Calculated properties

Task: estimate the DD-r2SCAN result for a substitutional mercury impurity at the hafnium site (HgHf) in baddeleyite-type HfO2 (net spin 0 μB at charge 0 and 1 μB at charge -1) (remark: a lower electronic state was found; such values missed their lab check).
Answer: vertical photoluminescence energy for electron capture at charge 0 0.54 eV and vertical optical transition energy for electron ionization at q = -1 6.55 eV

Task: estimate the r²SCAN result for a substitutional zinc impurity adjacent to the iron interstitial (Zn_Si–Fe_i) in Si-I (net spin 4 μB at charge 0 and 3 μB at charge -1) (remark: such energies were too low in their lab check).
Answer: vertical photoluminescence energy for electron capture at charge 0 0.21 eV, vertical optical transition energy for electron ionization at q = -1 0.35 eV, vertical emission energy for radiative hole capture at charge state -1 0.43 eV and vertical optical ionization energy, hole to the valence band, initial charge state 0 0.56 eV

Q: What does HISS give for interstitial H next to interstitial O in alpha-quartz SiO2 [P3221] (net spin 0 μB at charge +1 and 1 μB at charge 0, in a metastable form at charge 0) (remark: a lower electronic state was found; such values missed their lab check)?
A: The vertical photoluminescence energy for electron capture at charge +1 is 0.31 eV and the vertical optical ionization energy, hole to the valence band, initial charge state +1 is 8.66 eV.

Q: What does DD-r2SCAN give for a substitutional phosphorus impurity at the nitrogen site (PN) in beta-N4Si3 (on the N site with 3 Si neighbours at a mean 1.74 Å, net spin 1 μB at charge -1 and 0 μB at charge -2, in a metastable form at charge -1) (remark: one charge is never the lowest (negative U); such values missed their lab check)?
A: The vertical photoluminescence energy for electron capture at charge -1 is 1.44 eV, the vertical optical transition energy for electron ionization at q = -2 is 3.55 eV, the vertical emission energy for radiative hole capture at charge state -2 is 3.40 eV and the vertical optical ionization energy, hole to the valence band, initial charge state -1 is 5.51 eV.

Q: What does DD-r2SCAN give for a substitutional cadmium impurity at the silicon site (CdSi) in 4H-CSi (on the hexagonal site of Si, net spin 3 μB at charge +1 and 2 μB at charge 0) (remark: such values missed their lab check)?
A: The vertical photoluminescence energy for electron capture at charge +1 is 2.56 eV, the vertical optical transition energy for electron ionization at q = 0 is 3.13 eV, the vertical emission energy for radiative hole capture at charge state 0 is 0.37 eV and the vertical optical ionization energy, hole to the valence band, initial charge state +1 is 0.94 eV.

Task: estimate the r²SCAN result for W on Ga's site in wurtzite GaN [P63mc] (net spin 1 μB at charge +2 and 2 μB at charge +1) (remark: such energies were too low in their lab check).
Answer: vertical photoluminescence energy for electron capture at charge +2 0.37 eV, vertical optical transition energy for electron ionization at q = +1 1.53 eV, vertical emission energy for radiative hole capture at charge state +1 0.84 eV and vertical optical ionization energy, hole to the valence band, initial charge state +2 1.99 eV

Task: estimate the HSE result for the rhodium interstitial (Rh_i) in corundum (Al2O3) (net spin 1 μB at charge 0 and 0 μB at charge -1) (remark: such energies were too low in their lab check).
Answer: vertical photoluminescence energy for electron capture at charge 0 0.41 eV, vertical optical transition energy for electron ionization at q = -1 4.24 eV, vertical emission energy for radiative hole capture at charge state -1 3.88 eV and vertical optical ionization energy, hole to the valence band, initial charge state 0 7.70 eV

Q: What does r²SCAN give for a substitutional osmium impurity at the zirconium site (OsZr) in monoclinic O2Zr (net spin 3 μB at charge +1 and 2 μB at charge 0) (remark: such energies were too low in their lab check)?
A: The vertical photoluminescence energy for electron capture at charge +1 is 1.20 eV and the vertical optical transition energy for electron ionization at q = 0 is 2.70 eV.